Computed values

Q: What does r2SCAN+rVV10 give for Ag4Bi2O5 (Pnna)?
A: The shear elastic modulus is 20 GPa and the Young's modulus is 54 GPa.

Q: What does hybrid DFT (HSE06) give for CdBe5Se6 (P-4m2)?
A: The net magnetization is 0.00 Bohr magnetons per atom.

Q: What does DFT (r2SCAN) give for Mo4TcSiB2 (Amm2)?
A: The calculated electronic band gap is 0.00 eV.

Task: estimate the DD-r2SCANH with spin-orbit coupling result for Li2InAlSi2 (I-42d).
Answer: calculated electronic band gap 0.59 eV

Q: What does Boltzmann equation in r2SCAN give for GaIrTeO6 (P42nm) (temperature: 300)?
A: The average phonon broadening relative to mode frequency at 300 K from the BTE with the r2SCAN functional is 0.90 % and the r2SCAN BTE coherent share of κ_lat at 300 K is 1.51 %.

Task: estimate the DFT (r2SCAN) result for the (211) surface of WMo2Tc (Fm-3m).
Answer: work function 4.21 eV

Task: estimate the DFT (PBEsol) result for Y5Sn2Te5 (I4/mmm).
Answer: bulk elastic modulus 58 GPa

Q: What does r2SCAN+U give for Nb4VO5 (P4mm) (remark: the magnetic order is undecided)?
A: The net magnetization is 0.00 Bohr magnetons per atom.